[r2SCAN] HfLaO in No. 129: cell volume per atom = 22.2 Å³/atom
[r2SCAN] Zr₂BiO₂(103) in No. 139: electron work function = 3.52 eV
[r2SCAN+rVV10] MgCu₂SiTe₄ in No. 121: formation energy from the elements = -0.32 eV/atom
[r2SCAN+rVV10] TaFe2As3 in P21/m: formation energy from the elements = -0.24 eV/atom
[r2SCAN+rVV10] Bi₃GaAg₃Sc in No. 25: D_calc = 9.57 g cm⁻³, energy above the convex hull of competing phases = 140 meV atom⁻¹, E_coh = 3.14 eV/atom, density of states at the Fermi level = 0.41 per eV per atom
[r2SCAN] Tc₂SrK₂O₅F₂ in No. 129: magnetic moment = 0.00 μB per atom
[r2SCAN+rVV10] Ni₂La₂Se₅ in No. 36: largest atom-resolved magnetic moment = 1.32 Bohr magnetons, magnetization = 0.00 T, ferromagnetic stabilization energy relative to the lowest competing magnetic order = -36 meV per magnetic atom
[r2SCAN] Ga3AlO6 in Cm: formation energy from the elements = -2.39 eV/atom
[r2SCAN] Nb2InSn in Cm: density of states at the Fermi level = 0.80 per eV per atom
[r2SCAN+U] V₃O₄ in No. 3: magnetic moment = 0.14 μB per atom
[r2SCAN] AgI in No. 216: magnetic moment = 0.00 μB per atom
[PBEsol+DMFT at 600 K with a fixed double counting, paramagnetic] Zn₂Co₄MoTa in No. 123, double counting: fixed, bands: pbesol, kelvin: 600: band gap of the paramagnetic state from DMFT = 0.0 eV, mass renormalisation factor within DMFT = 1.77, DMFT Sommerfeld coefficient C_el/T per formula unit = 44.4 mJ/(mol K²), largest PM-state long-lived site magnetic moment along one axis calculated with DMFT = 0.46 Bohr magnetons, largest DMFT instantaneous local moment m_inst along the spin quantisation axis = 1.75 Bohr magnetons
[r2SCAN] IrCo₆ in No. 176: cell volume per atom = 11.3 Å³/atom
[PBEsol] BeV₄C₄(100) in No. 87: electron work function = 4.34 eV
[r2SCAN] ZrTi2Nb in P6/mmm: D_calc = 6.05 g cm⁻³, energy above the convex hull of competing phases = 106 meV atom⁻¹, E_coh = 5.27 eV/atom, density of states at the Fermi level = 1.01 per eV per atom
[r2SCAN] SnCr₆Mg in No. 139: D_calc = 6.05 g cm⁻³, E_coh = 3.20 eV/atom, density of states at the Fermi level = 0.307 per eV per atom
[r2SCAN] Nb₂ScZnN₅ in No. 10: cell volume per atom = 12.7 Å³/atom
[r2SCAN] MgBaS₂(102) in No. 62: surface formation energy = 0.57 J/m^2
[r2SCAN] SrSnO in C2/m: magnetic moment = 0.00 μB per atom
[r2SCAN] Mg₃B₁₈C₂ in No. 166: magnetic moment = 0.00 μB per atom
[r2SCAN] HgAuCs in No. 14: cell volume per atom = 35.2 Å³/atom
[r2SCAN+rVV10] AuSbS₃ in No. 11: calculated minimum direct band gap = 1.10 eV
[r2SCAN] CuCr₂V in No. 67: D_calc = 7.16 g cm⁻³, energy above the convex hull of competing phases = 36 meV atom⁻¹, E_coh = 3.85 eV/atom, density of states at the Fermi level = 0.44 per eV per atom
[r2SCAN] Ti₄C in No. 64: cell volume per atom = 15.1 Å³/atom